[scalar-relativistic r2SCAN] lithium–magnesium neutral-atom pair in isolation, lowest electronic state found, interaction energy divided by the bare nuclear Coulomb repulsion (remark: not checked against measurements): screening function at an interatomic distance of 0.6 Å = 0.0992, screening function at an interatomic distance of 0.7 Å = 0.0710, screening function at an interatomic distance of 0.8 Å = 0.0517, screening function at an interatomic distance of 0.9 Å = 0.0388, screening function at an interatomic distance of 1 Å = 0.0302, screening function at an interatomic distance of 1.1 Å = 0.0243
[B2GP-PLYP-D3(BJ)//ωB97X-D3(BJ)] electron-capture-induced dissociation of vapor-phase P(OH) into OH and P⁻ (remark: not checked against measurements): thermochemical threshold at 0 K = 3.04 eV
[GGA-PBEsol] clean Si(001)-2×1, band of the Si-H stretch of SiH2 bonded to Cl and Si (2 modes per cell) at the reacting site after the step SiH3Cl(g) → SiH2Cl* + H* (at the two atoms of one dimer (bare Si and bare Si)), 2.4 nm² cell (remark: the product may have lower forms): average length of the stretching bonds = 1.498 Å
[harmonic transition-state theory on RPBE//rev-vdW-DF2] splitting of surface-bound Ta(NH2)F3 into surface-bound TaF3 and NH2 on the nitrogen-terminated (10-11) face of the epsilon phase of TaN: decadic logarithm of the forward rate coefficient in s⁻¹ at 200 °C = 5.2, decadic logarithm of the forward rate coefficient in s⁻¹ at 300 °C = 6.6, decadic logarithm of the forward rate coefficient in s⁻¹ at 400 °C = 7.6, log₁₀(k_−1/s⁻¹), reverse step, per site with θ = 1 for each reacting adsorbate, T = 300 °C = 4.6
[LC-ωPBE-D3(BJ)/SMD//B3LYP-D4] the aqueous cleavage of the Si-O bond of Si(OSiH3)2(CH3)-OSiH3 (a cluster model of a low-k organosilicate) by NH3, 3 further explicit waters, etchant at 1 mol/L, associative path (remark: this method missed its lab check; the change with temperature is unreliable): decadic logarithm of the Eyring–Polanyi rate per bond in s⁻¹ at 80 °C with etchant at 1 mol dm⁻³ = -8.8
[HSE06-D3(BJ)//r2SCAN+rVV10 with a CCSD(T) cluster correction] β-Si3N4(0001) with 6.0 OH and 6.0 NH per nm², etch step (*N)2(*NH)Si(OH) + HCl(g) → (*N)2SiCl(OH)···*NH2 (HCl adding across the Si-N back bond (to *NH)), 1.50 nm² cell (remark: not checked against measurements; the surface is metastable, as it has a lower form): pre-reaction adsorption energy (negative = favorable) = -0.29 eV
[HISS + transition-state theory with a kT/h prefactor] a-Al2O3/a-SiO2 interface with a nearby oxygen vacancy, 1.2 Å into the amorphous Al2O3 from interface 1, total charge +2, reaction: H in the O vacancy + H on a nearby anion → the vacancy + H2 (remark: one path at one site in one model; more than one step, with one saddle converged; not checked against measurements): log10 of the reverse-reaction rate per second with zero-point vibrational energy correction, 125 °C = 6.3, log10 of the reverse-reaction rate per second with zero-point vibrational energy correction, 400 °C = 9.2
[LAK + Boltzmann transport with a constant relaxation time] Rh3Bi2S2 (C2/m), r2SCAN structure, axes c < b < a (remark: the same calculation in r2SCAN missed its lab check on Hall coefficients for a constant mean free path; a component's sign depends on the scattering that is assumed; so anisotropic that a polycrystal's value can lie far from the mean): direction-averaged initial slope dρ_H/dB of the ordinary Hall resistivity at 295 K (negative if electron-like) = -1.41 ×10⁻¹⁰ m³/C